DFT results

The V_Si–C_Si center in 4H-silicon carbide (on the hexagonal site of Si and the quasi-cubic site of Si, net spin 0 μB at charge 0 and 1 μB at charge -1, in a metastable form at charge -1) was studied in HISS (remark: the spin is unsure; may be a broken-symmetry spin state; this method missed its lab check), where its transition level above valence band (0/-1) equals 2.02 eV and its transition level below conduction band (0/-1) equals 1.66 eV. Within r2SCAN with HSE06 band edges, I_P in ordered In0.5Al0.5P (P-4m2) is found to have a transition level above valence band (+2/0) of 1.80 eV and a transition level below conduction band (+2/0) of 0.47 eV. Within r2SCAN meta-GGA, W on Hf's site next to a vacancy of O in monoclinic HfO2 (P21/c) (on the O site with 3 Hf neighbours at a mean 2.08 Å, net spin 2 μB at charge 0 and 3 μB at charge -1, in a metastable form at charge 0) (remark: this method missed its lab check) is found to have a transition level above valence band (0/-1) of 3.55 eV and a transition level below conduction band (0/-1) of 1.04 eV. Within HISS, F on O's site next to Sn on Si's site in alpha-quartz SiO2 (P3221) (net spin 0 μB at charge +1 and 1 μB at charge 0, in a metastable form at charge +1) (remark: it has rearranged away from the named sites; this method missed its lab check) is found to have a transition level above valence band (+1/0) of 4.56 eV and a transition level below conduction band (+1/0) of 4.42 eV. Y_Al in AlN (aluminum nitride) (net spin 1 μB at charge +1 and 0 μB at charge 0) was studied in DD-r2SCAN, where its transition level above valence band (+1/0) equals 0.61 eV and its transition level below conduction band (+1/0) equals 6.04 eV.